Calculated properties

Calculations on AgTl4 in Im-3m, cubic (at 2 GPa) with PW91 (remark: doubtful) yield a density of states within about 0.2 eV of the Fermi energy of 0.438 states/eV per atom.

With DFT (PBE), we obtain for PbHg4Se5 in I4/mmm, tetragonal (at 3 GPa) a density of states within about 0.2 eV of the Fermi energy of 0.407 states/eV per atom.

With PBE+rVV10L, we obtain for VWO5 in Amm2, orthorhombic (on the lattice of IrWO5) a density of states within about 0.2 eV of the Fermi energy of 0.394 states/eV per atom, a spin polarization near EF of 86.09 % and a largest on-site spin moment of 0.857 Bohr magnetons.

With DFT (PBE), we obtain for V2ZnAl in P4/mmm, tetragonal (on the lattice of Mn2ZnAl) a density of states within about 0.2 eV of the Fermi energy of 0.644 states/eV per atom and an average Fermi velocity of 3.246 10⁵ m/s.

With SCAN, we obtain for ZnGeSe2 in P4mm, tetragonal a density of states within about 0.2 eV of the Fermi energy of 0.191 states/eV per atom and an average Fermi velocity of 5.618 10⁵ m/s.

With DFT (PBEsol), we obtain for GeTa2C2Sn in P3m1, trigonal a density of states within about 0.2 eV of the Fermi energy of 0.524 states/eV per atom.

Calculations on Li2AsCl in P-6m2 (at 8 GPa) with DFT (PBEsol) yield a density of states within about 0.2 eV of the Fermi energy of 0.118 states/eV per atom.

With AM05+U, we obtain for Sr2NbTiO6 in P4/mmm, tetragonal (-0.5% biaxial strain in the (001) plane) a density of states within about 0.2 eV of the Fermi energy of 0.189 states/eV per atom.

With WC, we obtain for SrAg2As2 in P4/nmm, tetragonal a density of states within about 0.2 eV of the Fermi energy of 0.303 states/eV per atom.

With WC, we obtain for Pt3Fe2Ni5 in P4/mmm a density of states within about 0.2 eV of the Fermi energy of 1.120 states/eV per atom, a spin polarization near EF of -37.31 % and a largest on-site spin moment of 2.857 Bohr magnetons.

Calculations on CsCl-type YZn with DFT (PBEsol) yield a density of states within about 0.2 eV of the Fermi energy of 1.131 states/eV per atom and an average Fermi velocity of 3.028 10⁵ m/s.

With DFT-LDA, we obtain for Cd2FeClBr5 in P3m1, trigonal (-2.25% biaxial strain in the (0001) plane, other dimensions held) a density of states within about 0.2 eV of the Fermi energy of 0.552 states/eV per atom, a spin polarization near EF of -100 % and a largest on-site spin moment of 3.346 Bohr magnetons.